Calculated properties

Within r2SCAN meta-GGA, V2ReCuAs2 in Imma is found to have a mean separation ⟨d⟩ between rhenium and its 9 closest neighbors of 2.625 Å.